Calculated properties

the reaction Rh(CH2CHCH2)(CO)2* → Rh(CO)2* + CH2CHCH2* on Si-terminated MnP-type RhSi(011) (axes b < a < c) precovered with 7.6 CH3 per nm² (surface cell area 1.58 nm²) was studied in rev-vdW-DF2 (remark: the saddle has no imaginary mode on a rigid slab; the layer rearranges into a higher form than its reference, and a lower one may exist; the search may have missed a lower arrangement of the layer), where its stretched Rh-C bond length in the TS geometry (bond breaking) equals 2.92 Å, its net Bader charge of the adsorbate at the transition state equals -1.55 e and its ZPVE correction to the forward barrier height equals -0.05 eV.

Within rev-vdW-DF2, RhCl(CO)2* → RhCl(CO)* + CO* on Rh(111) precovered with 15.9 Zn atoms/nm² (surface cell area 1.01 nm²) is found to have a stretched Rh-C bond length in the TS geometry (bond breaking) of 2.98 Å, an imaginary frequency of the transition state (magnitude, rigid slab) of 39 cm⁻¹, a net Bader charge of the adsorbate at the transition state of -0.91 e and a ZPVE correction to the forward barrier height of -0.03 eV.